Simulation summary

V3Mn in Pm-3n, #223, neutral Va_V, 32-atom cell, V-rich by SevenNet-l3i5 (machine-learned potential) → formation energy 2.6 eV
Pt4AuCu in P4/mmm, #123, (1 1 0) slab, 9.8 Å film by HSE → calculated E_g 0.0 eV
InAl3N2As2 in P3m1, #156, (11-20) slab, 5.5 Å film by r²SCAN → calculated E_g (direct) 1.045 eV
Mo2Ru4CuAl in R-3m, #166, (11-20) slab, 4.3 Å film by r²SCAN+D3(BJ)+SOC → electronic DOS in a window of about ±0.2 eV centered on the Fermi energy 0.889 states/eV per atom
Sc5Co2In4 in Pbam, #55, (1 0 0) slab, 7.5 Å film by GGA-PBEsol → electron work function 3.7 eV
Hf3MnIr2 in P4/mmm, #123 by WC → electronic DOS in a window of about ±0.4 eV centered on the Fermi energy 0.541 states/eV per atom
Ta2NbWS8 in Pmm2, #25, As_S (site 4 of 4), 1 in 32 by HSE06+D3(BJ) → electronic DOS in a window of about ±0.4 eV centered on the Fermi energy 0.386 states/eV per atom
SrSbS2I in P21/m, #11, (0 1 0) slab, 15.7 Å film by TASK → electron affinity (EA) 2.8 eV
cesium hexachloroplumbate(IV) in P-3, #147 by GW (G0W0@r²SCAN) → calculated largest eigenvalue gap in the neighborhood of the Fermi level 3.865 eV, calculated gap between the highest occupied and lowest unoccupied levels 3.230 eV
dibarium silicide in Pnma, #62, (0 1 0) slab, 13.2 Å film by WC → electron affinity (EA) 0.9 eV
V8Mo4Cr in C2/m, (110) surface, 7.6 Å film by r²SCAN → electron work function 3.9 eV
cubic copper nitride, Rh_Cu, 1 in 24 by vdW-DF-cx → calculated gap between the highest occupied and lowest unoccupied levels 0.000 eV
LaNiO3 in R-3c, #167 by HSE → electronic DOS in a window of about ±0.4 eV centered on the Fermi energy 0.087 states/eV per atom, spin polarization near E_F 100 %, largest atomic spin magnetic moment 1.203 μ_B
CoAl5 in P3m1, neutral Al vacancy (site 2 of 10), 48-atom cell, Co-rich by r²SCAN → formation energy 1.6 eV
Au5Ag4 in I4/mmm, #139, Cu_Au (next to 4 Ag and 8 Au), 1 in 15 by r²SCAN → substitutional energy 0.2 eV
CsHg2TlSe4 in I222, #23 by CAM-B3LYP → median ħω of optical transitions 7.978 eV
La2MoO6 in I41/acd, #142, P_O (4-fold site), 1 in 24 by r²SCAN → cell spin magnetic moment 1 μ_B, largest atomic spin magnetic moment 0.197 μ_B
PtNiCuAl3 in P3m1, #156, neutral v_Al (next to 6 Al, 3 Cu, 2 Ni and 3 Pt), 36-atom cell, from the pure elements by r²SCAN (remark: doubtful) → formation energy 1.1 eV
La2Cr2CSi2 in I4/mmm, neutral La vacancy, 35-atom cell, from the pure elements by vdW-DF2 (remark: doubtful: it includes the strain energy of another functional's geometry) → formation energy 1.7 eV
CsGdS2 in P63/mmc, #194, Cl_S, 1 in 16 by r²SCAN → cell spin magnetic moment 57 μ_B, largest atomic spin magnetic moment 7.073 μ_B
MgCuAs in P3m1, #156, (11-20) slab, 6.2 Å film by HSE → calculated E_g 0.7 eV
HfWO4 in P4/nmm, (100) surface, 3.5 Å film by vdW-DF-cx (remark: doubtful: the cells may differ in a second way, such as a distortion that only some of them made, so their differences needn't come from the stated change) → electron affinity (EA) 3.5 eV
Hf4VC5 in I4/mmm, #139, neutral Va_V, 50-atom cell by r²SCAN → electronic DOS in a window of about ±0.4 eV centered on the Fermi energy 0.173 states/eV per atom
Na2AuCoO4 in Amm2, #38, (0 1 0) slab, 9.0 Å film by r²SCAN+rVV10 (remark: not the ground state) → net spin moment 0.2 μB/atom
LaNiGeN in P4/nmm, #129, (1 0 0) slab, 5.7 Å film by r²SCAN+rVV10 → surface energy σ 1.7 J/m2
CoIn8 in P-62m, #189 by GGA-PBEsol → volume 23 Å³ per atom
MgAgF4 in P21/c, #14, (0 0 1) slab, 5.4 Å film by TASK → electron work function 6.9 eV
La2RuAlO6 in R-3, #148 by r²SCAN → volume 12 Å³ per atom
YRh4Ga2Al in R-3m, #166, neutral v_Rh (11-fold site), 32-atom cell by r²SCAN → mean radial displacement of the defect's first coordination shell (positive outward) -0.039 Å, largest atomic shift in the host crystal 0.168 Å
Pd5ZnP in P4/mmm, #123, Cl_P, 1 in 4 by r²SCAN → substitutional energy 2.9 eV
Cs2Tl3Cl5 in C2/m, (010) surface, 6.8 Å film by HSE → surface energy σ 0.1 J/m2
Ca5PdAg4 in P4/mmm, #123, (1 0 1) slab, 10.6 Å film by HISS → electronic DOS in a window of about ±0.2 eV centered on the Fermi energy 0.426 states/eV per atom